Simulation summary

Crystal & Symmetry & System & Method & Remark & Result \\
\hline
CaMgAsH & P4/nmm & - & HSE06 & - & V/N 18.4 Å³/atom \\
Zr$_2$Ni$_2$Sn & #65 & +1.5% biaxial strain in the (010) plane & PBEsol & without LO-TO splitting & top zone-centre optical mode 251 cm⁻¹ \\
Mg$_4$AlSn & #123 & - & rMS-RPBEl & - & V/N 25.8 Å³/atom \\
Ga$_6$Se$_5$S & #8 & - & r2SCAN+D3(BJ) & - & V/N 24.1 Å³/atom \\
B$_3$N$_2$P & #156 & - & HSE06 & doubtful: it includes the strain energy of another functional's geometry & E$_f$ -0.53 eV/atom \\
Sb$_3$GaP$_4$ & #156 & - & HISS+SOC & - & theoretical bandgap 0.89 eV \\
B$_2$PSb & #115 & +3.38% shear strain between [110] and [001] & GW (G0W0 from PBE) & - & theoretical bandgap 0.96 eV \\
half-Heusler ZrPtPb & - & - & PBEsol & without LO-TO splitting & top zone-centre optical mode 175 cm⁻¹ \\
Sc$_4$S & #166 & at 2 GPa & PBEsol & - & mean density of states in a window of roughly ±0.2 eV centred on E$_F$ 1.285 states/eV per atom \\
NbAuAl$_2$ & #123 & -2% biaxial strain in the (100) plane & PET-OMat-S (machine-learned potential) & - & frequency of the lowest Γ-point optical mode (negative values denote imaginary frequencies) 107.4 cm⁻¹ \\
ZnMoN2 & P63/mmc & - & r2SCAN & - & V/N 9.8 Å³/atom \\
NiSnTe2 & R-3m & - & r2SCAN & - & calculated density 7.479 g cm⁻³; mean nearest-neighbor separation 2.796 Å; cell length a 4.019 Å; c-axis length 20.60 Å; mean distance d$_{avg}$ of the 6 nearest atoms from the Ni site 2.692 Å \\